compound	system	theory	remark	elastic constant C44 [GPa]	elastic constant C55 [GPa]	elastic constant C66 [GPa]
cation–anion codoped Pca2₁ HfO2 (V on 12.5% of cation sites, N on 6.25% of anion sites)	mechanically free, single Hf28V4O60N4 SQS, monodomain, long axis as 1, polarization as 3, sign of P taken from the fluorite reference	GGA-PBEsol	not checked against measurements	76	46	90
polar orthorhombic (Pca21) ZrO2 with La on 6.25% of the cation sites and Cl on 3.12% of the anion sites	stress-free, one quasi-random Zr30La2O62Cl2 cell, single domain, axis 1 the long one and 3 along the polarization as counted from fluorite	HSE	not checked against measurements	80	73	103
Al,Mo-codoped polar orthorhombic HfO2 (Pca2₁) with 6.25% Al and 3.12% Mo on the cation sites	mechanically free, single Hf29Al2MoO64 SQS, monodomain, long axis as 1, polarization as 3, sign of P taken from the fluorite reference	r²SCAN	not checked against measurements	84	52	106
polar orthorhombic (Pca21) HfO2 with Y on 12.5% of the cation sites and compensating vacancies on 3.12% of the O sites	(001) film at -2% biaxial strain, one quasi-random Hf28Y4O62 cell, single domain, axis 1 the long one and 3 along the polarization as counted from fluorite	LDA	not checked against measurements	75	77	112
Pca2₁ Hf0.5Zr0.5O2 with 12.5% Tm on cation sites, compensated by vacancies on 3.12% of O sites	mechanically free, single Hf14Zr14Tm4O62 SQS, monodomain, long axis as 1, polarization as 3, sign of P taken from the fluorite reference	r²SCAN	not checked against measurements	74	59	98
Ca,Ta-codoped polar orthorhombic ZrO2 (Pca2₁) with 6.25% Ca and 12.5% Ta on the cation sites	mechanically free, single Zr26Ta4Ca2O64 SQS, monodomain, long axis as 1, polarization as 3, sign of P taken from the fluorite reference	GGA-PBEsol	not checked against measurements	75	74	109
Hf0.5Zr0.5O2 in the polar orthorhombic Pca2_1 structure with Gd replacing 6.25% and Si replacing 3.12% of the cations, charge-balanced by vacancies on 1.56% of the O sites	mechanically free, single Zr15Hf14Gd2SiO63 SQS, monodomain, long axis as 1, polarization as 3, sign of P taken from the fluorite reference	LDA	not checked against measurements	72	71	110
Pca2₁ ZrO2 with 6.25% Nd on cation sites, compensated by vacancies on 1.56% of O sites	biaxially strained (+2%) (111) film, one Zr30Nd2O63 special quasi-random supercell, monodomain state, direction 1 the long axis and direction 3 the polar axis, with P measured from fluorite	LDA	not checked against measurements	74	63	91